A Zn atom (bonded to 4 O; 2.36 Å from the defect) at interstitial H (charge -1; as H on metal; nearest metals Ga at 1.6 Å, Zn at 2.4 Å, Ga at 3.3 Å, Zn at 3.4 Å and Zn at 3.5 Å) in amorphous InGaZnO4 of low density (4.75 g/cm³) was studied in r2SCAN meta-GGA (remark: such values missed their lab check; a learned potential made the glass; usually not the lowest form at this charge), where its ⁶⁷Zn C_Q equals -27.6 MHz and its EFG asymmetry parameter η equals 0.72.